Simulation summary

Q: What does r²SCAN+U give for NpMnLi2Cl8 (#10)?
A: The theoretical least direct gap is 1.62 eV and the theoretical band gap with spin-orbit coupling is 1.63 eV.

Q: What does r²SCAN give for AuPd9Nb2 (#123)?
A: The interband ε2 (3 eV) is 25 and the interband ε2 (5 eV) is 6.6.

Q: What does r²SCAN+rVV10 give for PaNa3Ge2Se6 (#12)?
A: The electrons per atom (filled shells, Pa 6d) is 2.8, the electrons per atom (filled shells, Pa 5f) is 1.6, the band centre from the valence band top (filled shells, Pa 5f) is -1.35 eV, the electrons per atom (filled shells, Ge 4s) is 1.9, the band centre from the valence band top (filled shells, Ge 4s) is -6.22 eV and the electrons per atom (filled shells, Ge 4p) is 1.8.

Task: estimate the r²SCAN+rVV10 result for K2ThBr4Cl2 (C2/m).
Answer: quadrupole coupling size (Th) 975 MHz, highest NQR line (Th) 276 MHz, field gradient Vzz (Br) -3.40 ×10²¹ V/m², field gradient's asymmetry (Br) 0.78, quadrupole coupling size (Br) 25.3 MHz and highest NQR line (Br) 13.9 MHz

Q: What does r²SCAN give for Na2YMnSe4 (P2/m)?
A: The magnetisation is 0.25 T and the spin polarisation at Fermi level is 100 %.

Q: What does r²SCAN+rVV10 shifted to the HSE06 gap give for ULi2At6 (#162)?
A: The theoretical onset above band gap is 0.06 eV, the onset of direct absorption at 10 per μm is 2.91 eV, the direct absorption at 589 nm is 0.00 per μm and the efficiency of an ideal solar cell 0.5 μm thick by direct absorption is 12.7 %.

Task: estimate the r²SCAN result for Ti3PdPt2ZnIn2 (Amm2).
Answer: states at Fermi level with spin-orbit coupling 0.29 per eV per atom

Task: estimate the r²SCAN result for ZnNb4B (#124).
Answer: mean interband ε2 from 800 to 2500 nm 46

Task: estimate the r²SCAN+rVV10 result for C6H8CdCl2N2 (P21/m).
Answer: mean Bader basin volume (N) 13.5 Å³, mean Bader basin volume (H) 5.3 Å³, mean Bader basin volume (Cd) 15.6 Å³, mean Bader basin volume (C) 10.4 Å³ and mean Bader basin volume (Cl) 32.1 Å³

Task: estimate the r²SCAN+rVV10 result for Ba3Sb2O (#63).
Answer: field gradient Vzz (Sb) 43.1 ×10²¹ V/m², field gradient's asymmetry (Sb) 0.09, quadrupole coupling size (Sb) 565 MHz, highest NQR line (Sb) 169 MHz, field gradient Vzz (O) 0.48 ×10²¹ V/m² and field gradient's asymmetry (O) 0.62

Q: What does r²SCAN give for Sr4Cu3Ga (Pmm2)?
A: The states at the Fermi level per eV per atom of its element (Sr 4d) is 0.72, the states at the Fermi level per eV per atom of its element (Cu 3d) is 0.075, the states at the Fermi level per eV per atom of its element (Ga 4s) is 0.023 and the states at the Fermi level per eV per atom of its element (Ga 4p) is 1.12.

Q: What does r²SCAN give for Pd6Ni2Ti (#12)?
A: The electrons per atom (filled shells, Ti 3d) is 2.7, the band centre from the Fermi level (filled shells, Ti 3d) is -2.75 eV, the electrons per atom (filled shells, Ni 3d) is 8.8, the band centre from the Fermi level (filled shells, Ni 3d) is -1.77 eV, the electrons per atom (filled shells, Pd 4d) is 9.3 and the band centre from the Fermi level (filled shells, Pd 4d) is -3.14 eV.

Task: estimate the r²SCAN+rVV10 result for AgGaP2Se6 (Pbca).
Answer: hole mass (along b) 1.5 m_e, hole mass (along a) 1.8 m_e and hole mass (along c) 30 m_e

Q: What does r²SCAN give for Zn9Ag2Hf (#166)?
A: The permittivity at 633 nm (ε1) is 3.7 and the permittivity at 633 nm (ε2) is 26.

Task: estimate the r²SCAN+U result for CrZnTlF6 (#149).
Answer: mean Bader basin volume (Tl) 31.9 Å³, mean Bader basin volume (Zn) 8.8 Å³, mean Bader basin volume (Cr) 7.5 Å³ and mean Bader basin volume (F) 15.2 Å³

Task: estimate the r²SCAN result for SnPu2Na3S6 (#12).
Answer: nearest neighbours (Pu–S) 2.75 Å, nearest neighbours (Na–S) 2.88 Å and nearest neighbours (Sn–S) 2.88 Å

Task: estimate the r²SCAN result for Sc2BeCeN4 (#63).
Answer: distance to the next valence band 0.33 eV

Q: What does r²SCAN give for RuNiSi (#62)?
A: The unscreened plasma energy of free electrons is 2.47 eV, the least unscreened plasma energy over polarisations is 2.42 eV, the lowest plasmon is 22.95 eV, the sunlight absorbed by an opaque piece is 46 %, the daylight through a 10 nm film is 22 % and the width of hyperbolic range is 0.00 eV.

Q: What does r²SCAN give for AlSc6Si2 (#71)?
A: The largest spin moment within a sphere is 0.16 μB.

Task: estimate the r²SCAN result for Pd3NiZrHf2As4 (#6).
Answer: volume 17.6 Å³ per atom

Task: estimate the r²SCAN result for NiV2 (#69).
Answer: field gradient Vzz (V) 1.20 ×10²¹ V/m², field gradient's asymmetry (V) 0.05, quadrupole coupling size (V) 1.51 MHz, highest NQR line (V) 0.324 MHz, field gradient Vzz (Ni) -0.85 ×10²¹ V/m² and field gradient's asymmetry (Ni) 0.11

Q: What does r²SCAN give for Mn2NbTi3 (#123)?
A: The site moments (Mn) is 1.38 μB.

Q: What does r²SCAN give for Cu2Pt2Fe (#12)?
A: The states at the Fermi level per eV per atom of its element (Fe 3d) is 0.49, the states at the Fermi level per eV per atom of its element (Pt 5d) is 0.34 and the states at the Fermi level per eV per atom of its element (Cu 3d) is 0.13.

Task: estimate the r²SCAN result for Sn6Ti5Zr5 (#38).
Answer: plasma frequency 2.18 eV, rms Fermi velocity 2.56 ×10⁵ m/s, resistivity times mean free path 27.7 ×10⁻¹⁶ Ω m², lowest plasma frequency 1.80 eV, highest plasma frequency 2.70 eV and resistivity times mean free path along best axis 19.1 ×10⁻¹⁶ Ω m²